First-principles data

(0001)-oriented β-Si3N4 covered by NH2 and NH species at respective areal densities of 6.0 and 6.0 per nm², etch step (*N)2(*NH)Ti(NH2) + HF(g) + H2O(g) → (*N)2(*NH)TiF + H2O(g) + NH3(g) (HF replacing NH2, with H2O as the proton's relay; Ti in place of the reacting Si atom), 1.50 nm² cell / r2SCAN+rVV10 / shift in the out-of-plane dipole per cell relative to the pre-step surface (positive toward vacuum, after reaction and loss of any volatile product) -0.20 e Å
monoclinic gallium sesquioxide, Cr replacing Ga, charge +2, spin 1/2, on the Ga site with 4 O at a mean 1.84 Å, about Cs symmetry, nucleus: O with 1 Cr at 1.69 Å and 1 Ga at 2.14 Å, 1.69 Å from the atom with the most spin / PBEsol on HSE06 geometries / isotropic ¹⁷O hyperfine constant A_iso 0.46 MHz / anisotropic part b of the ¹⁷O hyperfine interaction (A∥ = a_iso + 2b) -7.26 MHz / N↑ − N↓ in the atom's Voronoi cell 0.007 electrons
bare TiN(100) slab, full inhibitor layer of N,N-dimethylaniline (bound by PhNMe2 → C8H10N* + ½ H2), 1.78 nm² cell, 2.2 molecules per nm² / r2SCAN+rVV10 (remark: this method missed its lab check on layers' densities and losses; its electronic state is in doubt) / average reaction energy per molecule -0.84 eV / reaction energy for re-adsorption of the most weakly bound molecule -1.07 eV
P42/nmc tetragonal Hf0.5Zr0.5O2, Cd on 3.12% of cation sites, compensating O vacancies on 1.56% of O sites, stress-free, one quasi-random Zr16Hf15CdO63 cell / DFT (PBEsol) (remark: not checked against measurements) / min(apc, bpc, cpc) 5.066 Å / length of the middle pseudocubic axis 5.066 Å / longest pseudocubic lattice constant 5.168 Å
surface-hydroxylated alpha-Al2O3(0001) with bridged OH groups at an areal density of 15.3 nm⁻², ordered monolayer of the aminosilane C8H21NSi (O-H* + R-SiMe2(NMe2) → O-SiMe2R* + HNMe2, R = butyl), 2.56 molecules per nm², 2 per cell / r2SCAN+rVV10 on rev-vdW-DF2 geometries (remark: not checked against measurements) / per-molecule reaction energy ΔEr (from the uncoated surface and gaseous reactant, ΔEr < 0 favorable) -0.69 eV
SiBr2I(ads) → SiBr2(ads) + I(ads) on Si-terminated Mo3Si(110) / harmonic transition-state theory on r2SCAN+rVV10//rev-vdW-DF2 (remark: the same calculation in rev-vdW-DF2 missed its lab check on barriers) / log10 k_fwd (s⁻¹) at 200 °C 11.3 / log10 k_fwd (s⁻¹) at 300 °C 11.5 / log10 k_fwd (s⁻¹) at 400 °C 11.7 / common logarithm of the rate constant of the back reaction in s⁻¹ per site, at 300 °C and unit coverages 11.2
layered hexagonal Al0.67Sc0.33N (layers constrained to be planar) doped with 12.5% Be on the cation sublattice and charge-compensated by 4.17% vacancies on the N sublattice, stress-free, one quasi-random Al26Sc16Be6N46 cell / DFT (PBEsol) (remark: not checked against measurements) / ΔE vs. wurtzite (B4) 72.8 meV per formula unit
hydrogen interstitial in a-InGaZnO4, 168-atom sample no. 5, Fermi level at the conduction band minimum, against ½H2 / HISS (remark: a learned potential made the glass; the activation energy is too high, to judge by measurements; the highest saddle's energy is only estimated) / ΔEf(min) + ΔEm(long-range) for charge state +1 0.79 eV
HexSH adsorbed on bare Cu2O(111), coverage 0.81 per nm², intact / r2SCAN+rVV10 (remark: not checked against measurements) / energy of adsorption, negative when adsorption is favorable -2.12 eV
cyclo[C(CHCH3)CHCH(O)CHCHCH](ads) + O(ads) → cyclo[C(CHCH2)CHCH(O)CHCHCH](ads) + OH(ads) on Mo(111) / harmonic transition-state theory on rev-vdW-DF2 (remark: this method missed its lab check on barriers) / log10 of the site-normalized forward rate constant in s⁻¹ at unit coverages, 200 °C 4.7 / log10 of the site-normalized forward rate constant in s⁻¹ at unit coverages, 300 °C 6.1 / log10 of the site-normalized forward rate constant in s⁻¹ at unit coverages, 400 °C 7.1 / common logarithm of the rate constant of the back reaction in s⁻¹ per site, at 300 °C and unit coverages 7.6
α-cristobalite SiO2(101) with a surface F concentration of 4.9 × 10¹⁴ atoms/cm², etch step (*O)3SiF + HF(g) → (*O)2SiF2 + *OH (HF breaking the Si-O back bond), 1.63 nm² cell / r2SCAN+rVV10 / ZPE correction to the activation energy from the adsorbed state -0.06 eV / ZPE correction to the transition-state energy relative to the separated reactants 0.01 eV / change in zero-point energy upon adsorption, before reaction 0.06 eV / zero-point energy correction to the reaction energy relative to the separated reactants 0.10 eV
cubic scandium trialuminide [Pm-3m], substrate-free layer, 0.71 nm thick, parallel to the (111) plane, 3 atomic layers, with 3.5 Cl atoms/nm² adsorbed in an ordered layer on the top face / r2SCAN meta-GGA (remark: not checked against measurements) / adsorption energy per Cl atom relative to ½ Cl2 (negative = bound, no ZPE) -2.65 eV
amorphous phase of In-Ga-Zn-O with 1:1:4 cation stoichiometry, O atom (bonded to 1 In and 3 Zn; 3.04 Å from the defect) at an O vacancy (charge 0; the missing O was bonded to 4 Zn; nearest metals Zn at 1.7 Å, Zn at 1.8 Å, Zn at 2.0 Å, Zn at 2.1 Å and Zn at 2.8 Å) / r2SCAN meta-GGA (remark: not checked against measurements; a learned potential made the glass; with the core hole its sign may differ) / initial-state chemical shift of the O 1s binding energy from its mean in the defect-free film -0.07 eV / initial-state chemical shift of the O 1s XPS binding energy from the same atom's defect-free value 0.12 eV
F-Si(100) surface (2×1, 1 F on each dimer atom), etch step (*Si)2(*SiF)SiF + CF2(g) → (*Si)2SiF-CF2-*SiF (CF2 inserting into the Si-Si dimer bond), 1.18 nm² cell / r2SCAN+rVV10 (remark: so low a frequency is only rough) / lower bound on the wavenumber of the unstable (imaginary) mode at the TS 125 cm⁻¹
reaction Ir(MeCp)(chd)(g) + 9/4 CH3OH(g) → Ir(s) + 6 C2H4(g) + 9/4 CO(g), chd: 1,3-cyclohexadiene / r2SCAN+rVV10//rev-vdW-DF2 (remark: this method missed its lab check, putting depositions too far uphill) / reaction energy without zero-point or thermal corrections 4.53 eV / reaction free energy ΔG(T = 200 °C, pi = 1 bar for each gas) 0.03 eV / reaction free energy ΔG(T = 300 °C, pi = 1 bar for each gas) -0.80 eV / reaction free energy ΔG(T = 400 °C, pi = 1 bar for each gas) -1.63 eV
amorphous TiO2 with 4.1 OH/nm², reaction [C5H13O2Si]* + Ru(tmm)(CO)3 → [C5H13O2Si]Ru(tmm)(CO)2* + CO (Ru(tmm)(CO)3 = tricarbonyl(trimethylenemethane)ruthenium) at a full inhibitor layer of trimethoxy(propyl)silane (bound by Si(nPr)(OMe)3 + H* → SiC5H13O2* + CH4O; 2.0 per nm²), 1.46 nm² cell, gas at 10 Pa / transition-state theory on optB88-vdW//r2SCAN+rVV10 (remark: not checked against measurements; an unconfirmed saddle; one patch of a glass that a learned potential made; with estimated vibrations) / Arrhenius Ea of the reaction from the adsorbed state at 250 °C 1.58 eV / log10[k(250 °C)/s⁻¹] for the adsorbed precursor state reacting -2.5 / log10 of the reverse rate constant in s⁻¹ at 250 °C 9.7 / lg of the reactive collision probability at the surface at 250 °C -12.7